Computed values

DD-RSH-CAM with spin-orbit coupling run on BeIn2S4 (I-42m) finished: calculated DD-RSH-CAM minimum direct gap minus fundamental gap = 0.00 eV